Computed values

a-InGaZnO4 (cooling rate 3 K/ps), O atom (bonded to 2 In and 1 Zn; 3.26 Å from the defect) at an O vacancy (charge 0; the missing O was bonded to 1 In, 1 Ga and 2 Zn; nearest metals Ga at 1.6 Å, Zn at 1.9 Å, Zn at 2.5 Å, In at 2.5 Å and Ga at 3.5 Å) by HSE06 on r²SCAN geometries (remark: such values missed their lab check; a learned potential made the glass) → ¹⁷O C_Q 5.81 MHz
a-In–Ga–Zn–O with cation ratio In:Ga:Zn = 2:1:1, O atom (bonded to 2 In and 2 Zn; 3.09 Å from the defect) at an O vacancy holding one H (charge -1; as H on metal; the missing O was bonded to 2 In and 1 Ga; nearest metals In at 1.9 Å, Ga at 2.1 Å, In at 2.3 Å, Zn at 2.7 Å and Zn at 3.2 Å) by DFT (r2SCAN) (remark: such values missed their lab check; a learned potential made the glass; it may ionize in a larger cell; metals trap two of the electrons, and in HSE06 such forms are almost never as stable as charge +1) → ¹⁷O C_Q -1.32 MHz, EFG asymmetry parameter η 0.88
a-In–Ga–Zn–O with cation ratio In:Ga:Zn = 3:1:2, O atom (bonded to 2 In and 1 Ga; 2.75 Å from the defect) at interstitial H (charge +1; as a hydroxyl; nearest metals Zn at 2.4 Å, In at 2.5 Å, Ga at 2.6 Å, Ga at 2.9 Å and In at 2.9 Å) by DFT (r2SCAN) (remark: such values missed their lab check; a learned potential made the glass; includes a lasting rearrangement of the glass) → ¹⁷O C_Q 5.36 MHz, EFG asymmetry parameter η 0.60
amorphous In-Ga oxide (In:Ga = 3:1), O atom (bonded to 3 In and 1 Ga; 2.75 Å from the defect) at an O vacancy holding one H (charge -1; as H on metal; the missing O was bonded to 3 In and 1 Ga; nearest metals Ga at 1.3 Å, In at 1.7 Å, In at 2.6 Å, In at 2.6 Å and In at 3.7 Å) by LAK on r²SCAN geometries (remark: such values missed their lab check; a learned potential made the glass; metals trap two of the electrons, and in HSE06 such forms are almost never as stable as charge +1) → ¹⁷O C_Q 3.18 MHz